Computed values

At the RPBE//r2SCAN+rVV10 level, the reaction PhPO3H2 → C6H6O3P* + H* (by C-H scission; PhPO3H2 = phenylphosphonic acid) on Cu(111) (clean surface) (0.88 nm² cell) (remark: r2SCAN+rVV10 missed its lab check on barriers) shows an activation barrier from the adsorbed state of 2.14 eV and a transition-state energy referenced to the reactants at infinite separation of 2.61 eV.
At the scalar-relativistic r2SCAN level, an isolated pair of neutral Be and C atoms (lowest electronic state found) shows a highest occupied one-electron energy level at an internuclear separation of 0.6 Å of -9.63 eV, a highest occupied one-electron energy level at an internuclear separation of 0.7 Å of -8.56 eV, a highest occupied one-electron energy level at an internuclear separation of 0.8 Å of -7.49 eV, a highest occupied one-electron energy level at an internuclear separation of 0.9 Å of -6.65 eV, a highest occupied one-electron energy level at an internuclear separation of 1 Å of -6.08 eV and a highest occupied one-electron energy level at an internuclear separation of 1.1 Å of -5.02 eV.
According to r²SCAN, an O atom (bonded to 3 In and 1 Zn; 2.53 Å from the defect) at an O vacancy holding one H (charge -1; as H on metal; the missing O was bonded to 3 In and 1 Ga; nearest metals Ga at 1.5 Å, Zn at 1.9 Å, Ga at 2.2 Å, Zn at 3.2 Å and Ga at 3.3 Å) in amorphous InGaZnO4 (remark: not checked against measurements; a learned potential made the glass; metals trap two of the electrons, and in HSE06 such forms are almost never as stable as charge +1; without the cell's charged background, about 0.2 eV higher per unit of positive charge; with the core hole its sign may differ) has an initial-state O 1s core-level shift (CLS) from the mean O binding energy in the defect-free film of -0.60 eV and an initial-state oxygen 1s core-electron binding energy minus that of the same atom without the defect of -0.10 eV.
At the transition-state theory on r2SCAN+rVV10 level, the reaction O-H* + AlMe3 → O-AlMe2* + CH4 (AlMe3 = trimethylaluminium) at a full inhibitor layer of acetic acid (bound by AcOH + OH* → C2H3O2* + H2O; 3.4 per nm²) on amorphous SiO2 with 4.1 OH per 100 Å² of surface (1.45 nm² cell, gas at 10 Pa) (remark: not checked against measurements; one patch of a glass that a learned potential made; the slab has a lower form; with estimated vibrations) shows an activation energy for reaction out of the adsorbed state from the Arrhenius equation at 250 °C of 1.03 eV, a log10(A / s⁻¹) for the reaction from the adsorbed state at 250 °C of 13.1, a lg(k/s⁻¹) for the reaction starting from the adsorbed state, 250 °C of 3.2, a log10 of the rate constant of the reverse reaction in s⁻¹ at 250 °C of -12.6, a k_B T² d ln k_des/dT for the gaseous product at 250 °C of 0.06 eV and a log10 A (s⁻¹) for desorption of the gaseous product at 250 °C of 12.9.
At the optB88-vdW//rev-vdW-DF2 level, *CH3NHC → *CH3NC + *H over Ru(0001) (remark: the same calculation in rev-vdW-DF2 missed its lab check) shows an energy barrier for the surface reaction from the adsorbed initial state of 1.19 eV.
According to ωB97M-V/C-PCM//B3LYP-D4, the aqueous oxidation of the Si-Ge bond of SiH-Ge at a corner of a ten-atom cage cut from silicon and capped with H, as on a (111) face, with Si elsewhere (a cluster model of SiGe) by HO2⁻ (3 further explicit waters, etchant at 1 mol/L, multistep oxidation) (remark: this method missed its lab check; ωB97M-V's barriers for Ge and SiGe are far above those from measured etch rates) has an overall free-energy barrier ΔG‡ (25 °C, largest climb from the reactants or any earlier minimum) of 51.9 kJ mol⁻¹ and a log10 k (Eyring, per bond, k in s⁻¹, 25 °C, 1 M etchant) of 3.7.
At the harmonic transition-state theory on rev-vdW-DF2 level, Cl loss from SiBr3Cl* to give SiBr3* and Cl* on the Si-terminated (210) facet of TiSi (axis convention b < c < a) (remark: this method missed its lab check on barriers; the path may rise further; only an estimate, as no saddle converged) shows a decadic logarithm of the forward rate coefficient in s⁻¹ at 200 °C of 10.2, a decadic logarithm of the forward rate coefficient in s⁻¹ at 300 °C of 10.6, a decadic logarithm of the forward rate coefficient in s⁻¹ at 400 °C of 10.8, a log10(k_rev/s⁻¹) at 300 °C, per site at unit coverages of -6.8 and a log10 of the reactive sticking coefficient at 300 °C of -0.4.
According to r2SCAN+rVV10, CF4 adsorbed on TiN(111), with a full layer of NH in the places of the next N (coverage 1.08 per nm², intact) (remark: not checked against measurements; an idealized termination) has an energy of adsorption, negative when adsorption is favorable of -0.20 eV.